## CaPt2In7 (space group I4/mmm)
r²SCAN results
field gradient Vzz (Pt): 1.95 ×10²¹ V/m²
field gradient's asymmetry (Pt): 0.00

## Pd6AgAu2 (space group C2/m)
r²SCAN results
field gradient's asymmetry (Ag): 0.31
field gradient Vzz (Au): -2.08 ×10²¹ V/m²
field gradient's asymmetry (Au): 0.52
quadrupole coupling size (Au): 27.5 MHz
highest NQR line (Au): 14.4 MHz

## Ba5AuIn4 (space group P4/mmm), gold-197 Mössbauer spectra
r²SCAN results
quadrupole splitting (Au): -0.93 mm/s
field gradient Vzz (Au): -8.77 ×10²¹ V/m²
field gradient's asymmetry (Au): 0.00

## Hf2Fe3Ir (space group P6_3/mmc)
r²SCAN results
field gradient Vzz (Ir): -2.69 ×10²¹ V/m²
field gradient's asymmetry (Ir): 0.00
quadrupole coupling size (Ir): 53.0 MHz
highest NQR line (Ir): 26.5 MHz

## MoMnPt6 (space group P4/mmm)
r2SCAN + spin-orbit coupling results
magnetic anisotropy constant: 0.65 MJ/m³
magnetic anisotropy energy: 0.50 meV per magnetic atom
magnetic anisotropy field: 2.9 T
magnetic hardness parameter: 1.62
bound on the energy product: 62 kJ/m³

## NbMo3Fe8 (space group P3m1)
r2SCAN + spin-orbit coupling results
magnetic anisotropy constant: -0.24 MJ/m³
magnetic anisotropy energy: -0.030 meV per magnetic atom

## Ag3SbF12 (space group P-1)
r2SCAN shifted to the HSE06 gap results
direct absorption at 589 nm: 35 per μm

## AgZn2GaS4 (space group I-42m)
r²SCAN results
hole polaron mass: 1.3 m_e

## Ca5P3 (space group Pnma)
r2SCAN+rVV10 results
net magnetic moment: 0.00 μB per atom

## laurionite-type lead iodide hydroxide, Va_H center
r2SCAN with HSE06 band edges results
remark: further charges may be stable
transition level above valence band (+1/-1): 0.57 eV
transition level below conduction band (+1/-1): 3.11 eV

## MnIr4 (space group I4/m), iridium-193 Mössbauer spectra
r²SCAN results
quadrupole splitting (Ir): 0.60 mm/s
field gradient Vzz (Ir): 3.75 ×10²¹ V/m²
field gradient's asymmetry (Ir): 0.53

## Sr8Ag2Ge (space group Cm)
r²SCAN results
resistivity times mean free path along worst axis: 228 ×10⁻¹⁶ Ω m²